[HSE06] gallium nitride GaN, Ga vacancy, total spin moment of 2 μB in the -1 charge state and 1 μB in the -2 charge state (remark: such values missed their lab check): relaxation energy in charge state -1, from the equilibrium geometry of charge state -2 = 0.52 eV, Huang–Rhys factor S for relaxation in charge state -1 from the geometry of charge state -2 = 12, effective phonon energy ħΩ in charge state -1, along the -1/-2 configuration coordinate = 35 meV, relaxation energy in charge state -2, from the equilibrium geometry of charge state -1 = 0.57 eV, Huang–Rhys factor S for relaxation in charge state -2 from the geometry of charge state -1 = 13, effective phonon energy ħΩ in charge state -2, along the -1/-2 configuration coordinate = 39 meV
[HSE06-D3//r²SCAN+rVV10] AlMe2Cl adsorbed on a free monolayer of MoS2, coverage 0.72 per nm², intact (remark: not checked against measurements; counts from the monomer, though the vapour can be largely dimers): electronic adsorption energy ΔE_ads, exothermic negative = -0.84 eV
[LAK on r²SCAN geometries] amorphous mixed oxide of indium, gallium and zinc in the atomic proportions 1:3:2, Ga atom (neighbours O at 1.81, 1.85 and 1.85 Å; nearest metal In at 2.83 Å; 2.79 Å from the defect) with the most spin in its sphere at an O vacancy holding one H (charge 0; as H on metal; the missing O was bonded to 2 Ga and 1 Zn; nearest metals Ga at 1.7 Å, Zn at 2.0 Å, Ga at 2.8 Å, Ga at 3.3 Å and Ga at 3.3 Å) (remark: a learned potential made the glass; it may ionize in a larger cell; this form is never the stable one in HSE06): s contribution to the local spin moment in the PAW sphere = 0.102 electrons, np↑ − np↓ within the atomic PAW sphere = 0.095 electrons, d contribution to the atomic spin moment inside the PAW sphere = 0.007 electrons
[transition-state theory on ωB97M(2)//PBE0-D3(BJ)] gas-phase reaction SnMe3(NEt2) → SnMe3(NHEt) + C2H4 (remark: not checked against measurements): log10 of the first-order rate coefficient at the high-pressure limit, in s⁻¹, at 200 °C = -14.8, log10 of the first-order rate coefficient at the high-pressure limit, in s⁻¹, at 300 °C = -9.9, log10 of the first-order rate coefficient at the high-pressure limit, in s⁻¹, at 400 °C = -6.4
[transition-state theory on optB88-vdW//r²SCAN+rVV10] Co(0001) at full monolayer H* coverage on fcc sites, reaction aniline → NHPh* + H* (by N-H scission), 10 Pa gas pressure, 0.84 nm² cell (remark: r2SCAN+rVV10 missed its lab check on sticking probabilities): Arrhenius Ea of the reaction from the adsorbed state at 250 °C = 2.00 eV, log10 k_fwd (k_fwd in s⁻¹, adsorbed reactant) at 250 °C = -6.8, decadic logarithm of the reverse reaction rate constant, k in s⁻¹, at 250 °C = 11.6, log10 of the reactive sticking coefficient at 250 °C = -17.0
[HSE06 on r²SCAN geometries] ZnO (P63mc) with Zr on 2.08% of the Zn sites (8.8×10²⁰ cm⁻³), periodic array of neutral dopants, at the undoped r2SCAN lattice, no spin-orbit coupling (remark: this method missed its lab check): increase in the optical gap ΔEg,opt (undoped host, rigid bands, equal electron density) = 1.632 eV, optical effective mass for the same electron doping modeled by a rigid Fermi-level shift in the undoped host = 0.494 mₑ, unscreened plasma energy Ep for an equal density of conduction electrons in the frozen band structure of the undoped crystal = 2.22 eV
[RPBE] Au self-adatom on Au(111) (remark: the same calculation in r2SCAN+rVV10 missed its lab check on metal adatoms): adsorption energy referenced to the isolated gas-phase atom (negative if bound) = -1.977 eV
[ωB97M-V//ωB97X-D3(BJ)] the gas-phase dissociative ionization e⁻ + SiH(CF3) → Si(CF3)⁺ (rearranged) + H + 2 e⁻ (remark: not checked against measurements): 0 K thermochemical limit for the reaction = 9.68 eV
[r²SCAN+rVV10] slab model of the orthorhombic Pca21 HfO₂ (110) surface (free-standing, 8 cation layers), polar axis ∥ c, 3 O removed and 3 NH put in instead at each surface of a 36 Å² cell (remark: not checked against measurements; sensitive to the arrangement of H; the k-mesh can miss a band edge): Eea relative to the bulk conduction-band edge (mean of both sides) = 1.15 eV
[ωB97X-D3(BJ)] transition state of the gas-phase oxidative addition Rh(acac) + NH3 → RhH(acac)(NH2), singlet path; acac: acetylacetonate: r_N–H (breaking bond) = 1.59 angstrom, MBO(N–H) for the breaking bond = 0.35, forming Rh–N bond length = 2.01 angstrom, MBO of the forming Rh–N bond = 0.69, forming Rh–H bond length = 1.54 angstrom, MBO of the forming Rh–H bond = 0.69
[r²SCAN with HSE06 band edges] cubic BN, Na at an interstitial site (remark: the carriers may be the host's own; a lower state may be missing): 0–0 transition energy for hole capture starting from charge state 0 = 4.77 eV, dFC (hole capture, initial charge state 0) = 1.65 eV, mean phonon energy of the q → q + 1 hole-capture transition with q = 0 = 82 meV, lower limit on the Huang–Rhys factor for hole capture by a center of charge 0 = 20.0, classical barrier ΔEb for non-radiative hole capture in the 0 charge state = 1.48 eV, photoluminescence linewidth at 300 K for recombination of a valence-band hole with the defect in charge state 0 = 0.90 eV
[DD-PBE0] H_i in a-In-Ga-O (In:Ga = 3:1), mean over sites, Fermi level at the conduction band minimum, against ½H₂ (remark: a learned potential made the glass; not checked against measurements; some of its traps are shallow in r2SCAN, and may ionise in a larger cell): formation energy of the defect in the -1 charge state = 0.68 eV, defect formation energy ΔEf(q = -1) with q = -1 limited to hydride geometries = 1.23 eV